Within ωB97M-V//ωB97X-D3(BJ), the gas-phase dissociation Rh(hfac)(CO) → Rh(CO) + hfac (hfac: hexafluoroacetylacetonato) (remark: not checked against measurements) is found to have a bond dissociation energy (BDE) at 0 K of 3.58 eV. the gas-phase dissociation SiMe(vinyl) → Si(vinyl) + CH3 was studied in ωB97M-V//ωB97X-D3(BJ) (remark: not checked against measurements), where its bond dissociation energy (BDE) at 0 K equals 3.21 eV. Within CCSD(T)//ωB97X-D3(BJ), the reaction ScCl3(OH2)(g) → ScCl3(g) + H2O(g) (remark: not checked against measurements) is found to have a bond dissociation energy (BDE) at 0 K of 1.31 eV. the gas-phase dissociation TeEtF → TeF + C2H5 was studied in r2SCAN-D4//ωB97X-D3(BJ) (remark: not checked against measurements), where its bond dissociation energy (BDE) at 0 K equals 2.05 eV. Within r2SCAN-D4//ωB97X-D3(BJ), the gas-phase dissociation InCl2(PH3) → InCl2 + PH3 (remark: not checked against measurements) is found to have a bond dissociation energy (BDE) at 0 K of 0.48 eV. the gas-phase dissociation GeCl3(OtBu) → GeCl2(OtBu) + Cl was studied in ωB97M-V//ωB97X-D3(BJ) (remark: not checked against measurements), where its bond dissociation energy (BDE) at 0 K equals 3.86 eV. the gas-phase dissociation GeH(OMe)2 → GeH(OMe) + OCH3 was studied in PBE0-D3(BJ)//ωB97X-D3(BJ) (remark: not checked against measurements), where its bond dissociation energy (BDE) at 0 K equals 2.07 eV. the gas-phase dissociation CHFI2 → CFI2 + H was studied in ωB97M-V//ωB97X-D3(BJ) (remark: not checked against measurements), where its bond dissociation energy (BDE) at 0 K equals 4.03 eV. Within PBE0-D3(BJ)//ωB97X-D3(BJ), the gas-phase dissociation Ru(CO)(CNMe) → Ru(CNMe) + CO (CNMe: methyl isocyanide) (remark: not checked against measurements; a ground state's spin is unsure) is found to have a bond dissociation energy (BDE) at 0 K of 2.03 eV. Within ωB97M-V//ωB97X-D3(BJ), the gas-phase dissociation PGMEA → CH3OCH2CHCH3 + OAc (parent molecule: 1-methoxy-2-propyl acetate) (remark: not checked against measurements) is found to have a bond dissociation energy (BDE) at 0 K of 3.88 eV. Within ωB97M-V//ωB97X-D3(BJ), CF3NO → CF2NO + F (gas phase) (parent molecule: trifluoronitrosomethane) (remark: not checked against measurements) is found to have a bond dissociation energy (BDE) at 0 K of 4.29 eV. the reaction Sb(CF3)Cl2(g) → SbCl2(g) + CF3(g) was studied in r2SCAN-D4//ωB97X-D3(BJ) (remark: not checked against measurements), where its bond dissociation energy (BDE) at 0 K equals 2.10 eV. the gas-phase dissociation InMe2(CH2tBu) → InMe2 + CH2tBu was studied in r2SCAN-D4//ωB97X-D3(BJ) (remark: not checked against measurements), where its bond dissociation energy (BDE) at 0 K equals 2.31 eV. Within PBE0-D3(BJ)//ωB97X-D3(BJ), the gas-phase dissociation SiMe(NMe2)3 → SiMe(NMe2)2 + NMe2 (remark: not checked against measurements) is found to have a bond dissociation energy (BDE) at 0 K of 3.95 eV. the gas-phase dissociation Fe(dmbd) → Fe + dmbd (dmbd: 2,3-dimethylbutadiene) was studied in r2SCAN-D4//ωB97X-D3(BJ) (remark: not checked against measurements), where its bond dissociation energy (BDE) at 0 K equals 1.55 eV. the gas-phase dissociation SiMe2Ph → SiMe2 + Ph was studied in B2GP-PLYP-D3(BJ)//ωB97X-D3(BJ) (remark: not checked against measurements), where its bond dissociation energy (BDE) at 0 K equals 3.28 eV. Within r2SCAN-D4//ωB97X-D3(BJ), the reaction HfCl(OH)3(g) → HfCl(OH)2(g) + OH(g) (remark: not checked against measurements) is found to have a bond dissociation energy (BDE) at 0 K of 5.56 eV. the gas-phase dissociation SiBr(OMe) → Si(OMe) + Br was studied in PBE0-D3(BJ)//ωB97X-D3(BJ) (remark: not checked against measurements), where its bond dissociation energy (BDE) at 0 K equals 3.94 eV. the gas-phase dissociation ScCl3(NCMe) → ScCl3 + MeCN (NCMe: acetonitrile) was studied in B2GP-PLYP-D3(BJ)//ωB97X-D3(BJ) (remark: not checked against measurements), where its bond dissociation energy (BDE) at 0 K equals 1.47 eV. Within r2SCAN-D4//ωB97X-D3(BJ), the gas-phase dissociation IrCp(PF3) → Ir(PF3) + Cp (remark: not checked against measurements; a ground state's spin is unsure) is found to have a bond dissociation energy (BDE) at 0 K of 3.29 eV. Within ωB97M-V//ωB97X-D3(BJ), the gas-phase dissociation AsO2H → AsO2 + H (remark: not checked against measurements) is found to have a bond dissociation energy (BDE) at 0 K of 2.42 eV. the gas-phase dissociation GeF4(NCMe) → GeF4 + MeCN (NCMe: acetonitrile) was studied in PBE0-D3(BJ)//ωB97X-D3(BJ) (remark: not checked against measurements), where its bond dissociation energy (BDE) at 0 K equals 0.32 eV. the gas-phase dissociation SiMe(NEt2) → SiMe + NEt2 was studied in CCSD(T)//ωB97X-D3(BJ) (remark: not checked against measurements), where its bond dissociation energy (BDE) at 0 K equals 4.04 eV. Within PBE0-D3(BJ)//ωB97X-D3(BJ), the gas-phase dissociation Si(CF3) → Si + CF3 (remark: not checked against measurements) is found to have a bond dissociation energy (BDE) at 0 K of 2.72 eV. the gas-phase dissociation ReO3(OMe) → ReO3 + OCH3 was studied in CCSD(T)//ωB97X-D3(BJ) (remark: not checked against measurements; some of this molecule's thresholds have a large triples correction), where its bond dissociation energy (BDE) at 0 K equals 4.20 eV. Within ωB97M-V//ωB97X-D3(BJ), the reaction RuI(CO)3(g) → RuI(CO)2(g) + CO(g) (remark: not checked against measurements) is found to have a bond dissociation energy (BDE) at 0 K of 1.30 eV. Within r2SCAN-D4//ωB97X-D3(BJ), the reaction Ta(SiH3)F4(g) → TaF4(g) + SiH3(g) (remark: not checked against measurements) is found to have a bond dissociation energy (BDE) at 0 K of 2.22 eV. the gas-phase dissociation GaMe(iPr) → Ga(iPr) + CH3 was studied in CCSD(T)//ωB97X-D3(BJ) (remark: not checked against measurements), where its bond dissociation energy (BDE) at 0 K equals 1.42 eV. Within r2SCAN-D4//ωB97X-D3(BJ), the gas-phase dissociation RuF2Cl2 → RuF2Cl + Cl (remark: not checked against measurements; a ground state's spin is unsure) is found to have a bond dissociation energy (BDE) at 0 K of 2.50 eV. the gas-phase dissociation CuH(vtms) → Cu(vtms) + H (vtms: vinyltrimethylsilane) was studied in B2GP-PLYP-D3(BJ)//ωB97X-D3(BJ) (remark: not checked against measurements), where its bond dissociation energy (BDE) at 0 K equals 3.56 eV. Within PBE0-D3(BJ)//ωB97X-D3(BJ), the reaction Zn(NCO)2(g) → Zn(NCO)(g) + NCO(g) (remark: not checked against measurements) is found to have a bond dissociation energy (BDE) at 0 K of 4.33 eV. Within r2SCAN-D4//ωB97X-D3(BJ), the gas-phase dissociation TaCl4(SMe) → TaCl4 + SMe (remark: not checked against measurements) is found to have a bond dissociation energy (BDE) at 0 K of 2.80 eV.